Computed values

Y-doped tetragonal (P42/nmc) HfO₂ with Y on 6.25% of cation sites and compensating vacancies on 1.56% of O sites, fully relaxed, single Hf₃₀Y₂O₆₃ SQS by GGA-PBEsol → shortest edge of the pseudocubic cell 5.062 Å, middle edge of the pseudocubic cell 5.071 Å, longest edge of the pseudocubic cell 5.143 Å
Al-doped m-Hf₀.₅Zr₀.₅O₂ (P21/c), 18.8 cat% Al, with 4.69% compensating O vacancies, fully relaxed, single Hf₁₃Zr₁₃Al₆O₆₁ SQS by HSE (remark: not checked against measurements) → shortest edge of the pseudocubic cell 5.056 Å, middle edge of the pseudocubic cell 5.127 Å, longest edge of the pseudocubic cell 5.219 Å
La-doped tetragonal (P42/nmc) Hf₀.₅Zr₀.₅O₂ with La on 6.25% of cation sites and compensating vacancies on 1.56% of O sites, in-plane lattice fixed to the polar phase's (001) plane at -1% biaxial strain, most stable orientation of this phase, one Hf₁₅Zr₁₅La₂O₆₃ special quasirandom structure by r2SCAN+rVV10 (remark: not checked against measurements) → shortest edge of the pseudocubic cell 5.015 Å, middle edge of the pseudocubic cell 5.132 Å, longest edge of the pseudocubic cell 5.228 Å
monoclinic P21/c Hf₀.₅Zr₀.₅O₂ with 12.5% of the cation sites substituted by P and 3.12% left vacant for charge compensation, fully relaxed, single Zr₁₄Hf₁₃P₄O₆₄ SQS by r²SCAN (remark: not checked against measurements) → shortest edge of the pseudocubic cell 5.097 Å, middle edge of the pseudocubic cell 5.124 Å, longest edge of the pseudocubic cell 5.341 Å
antipolar orthorhombic Pbca HfO₂, 0% biaxial strain relative to the polar phase's (101) plane, lowest-energy orientation for this phase by GGA-PBEsol (remark: not checked against measurements) → shortest edge of the pseudocubic cell 5.018 Å, middle edge of the pseudocubic cell 5.042 Å, longest edge of the pseudocubic cell 5.212 Å
Gd-doped tetragonal (P42/nmc) HfO₂ with Gd on 12.5% of cation sites and compensating vacancies on 3.12% of O sites, fully relaxed, single Hf₂₈Gd₄O₆₂ SQS by LDA (remark: not checked against measurements; the tetragonal cell is distorted, and is tetragonal only on average) → shortest edge of the pseudocubic cell 5.064 Å, middle edge of the pseudocubic cell 5.065 Å, longest edge of the pseudocubic cell 5.082 Å
Er-doped m-HfO₂ (P21/c), 6.25 cat% Er, with 1.56% compensating O vacancies, fully relaxed, single Hf₃₀Er₂O₆₃ SQS by r2SCAN+rVV10 (remark: not checked against measurements) → shortest edge of the pseudocubic cell 5.126 Å, middle edge of the pseudocubic cell 5.187 Å, longest edge of the pseudocubic cell 5.290 Å
tetragonal (P42/nmc) HfO₂ doped with 12.5 at.% Sn (cation basis), fully relaxed, single Hf₂₈Sn₄O₆₄ SQS by LDA (remark: not checked against measurements; the tetragonal cell is distorted, and is tetragonal only on average) → shortest edge of the pseudocubic cell 5.017 Å, middle edge of the pseudocubic cell 5.025 Å, longest edge of the pseudocubic cell 5.155 Å
monoclinic (P21/c) ZrO2 with La on 6.25% of the cation sites, Gd on 6.25% of the cation sites and compensating vacancies on 3.12% of the O sites, stress-free, one quasi-random Zr28La2Gd2O62 cell by LDA (remark: not checked against measurements) → shortest edge of the pseudocubic cell 5.137 Å, middle edge of the pseudocubic cell 5.211 Å, longest edge of the pseudocubic cell 5.267 Å
Y-doped m-ZrO₂ (P21/c), 6.25 cat% Y, with 1.56% compensating O vacancies, in-plane lattice fixed to the polar phase's (001) plane at -1% biaxial strain, most stable orientation of this phase, one Zr₃₀Y₂O₆₃ special quasirandom structure by r2SCAN+rVV10 (remark: not checked against measurements) → shortest edge of the pseudocubic cell 5.026 Å, middle edge of the pseudocubic cell 5.228 Å, longest edge of the pseudocubic cell 5.352 Å
tetragonal (P42/nmc) ZrO2 with Gd on 3.12% of the cation sites and Ta on 3.12% of the cation sites, stress-free, one quasi-random Zr30GdTaO64 cell by r²SCAN (remark: not checked against measurements) → shortest edge of the pseudocubic cell 5.098 Å, middle edge of the pseudocubic cell 5.102 Å, longest edge of the pseudocubic cell 5.237 Å
antipolar orthorhombic (Pbca) ZrO2 with Ge on 6.25% of the cation sites, with the dopants filling adjacent cation planes in turn, normal to the polar phase's c axis, supercell of Zr₃₀Ge₂O₆₄, σ_ij = 0 for all components by r2SCAN+rVV10 (remark: not checked against measurements) → shortest edge of the pseudocubic cell 5.016 Å, middle edge of the pseudocubic cell 5.069 Å, longest edge of the pseudocubic cell 5.237 Å